- Dy2O3 (space group Ia-3), Ag on Dy's site, on the 8a site with 6 O neighbours at a mean 2.28 Å: DD-RSH-CAM distance between Ag and its nearest neighbor O in the +2 charge state 2.02 Å, Ag off-site displacement, q = +2 0.00 Å, distance between Ag and its nearest neighbor O in the +1 charge state 2.03 Å, Ag off-site displacement, q = +1 0.01 Å, distance between Ag and its nearest neighbor O in the 0 charge state 2.22 Å, Ag off-site displacement, q = 0 0.00 Å